Computed values

Calculations on NaAlTe2 in Pna21 with DFT-HSE06 yield a calculated smallest direct gap of 3.21 eV, a calculated E_g (with SOC) of 2.93 eV, a D_calc of 3.65 g/cc and a decomposition energy (negative if stable) of 9 meV atom⁻¹.